Q: What does vdW-DF2 give for SO2 on 1 ML fcc-site H preadsorbed on Ru(0001) (coverage 0.99 per nm², intact) (remark: a bond of the surface opens)?
A: The length of the shortest adsorbate-to-surface S-Ru bond is 2.41 Å.

Task: estimate the vdW-DF2 result for HexSH adsorbed on bare RuO2(110) (coverage 0.85 per nm², intact) (remark: at best metastable, as a reacted form is lower in r2SCAN+rVV10).
Answer: length of the shortest adsorbate-to-surface S-Ru bond 2.54 Å

Task: estimate the rev-vdW-DF2 result for BuSH adsorbed on bare RuAl(110) (coverage 1.00 per nm², intact) (remark: at best metastable, as a reacted form is lower in r2SCAN+rVV10).
Answer: length of the shortest adsorbate-to-surface S-Ru bond 2.32 Å